Simulation summary

- MgF2 (space group I4_1/amd): r2SCAN meta-GGA electron band mass 0.57 m0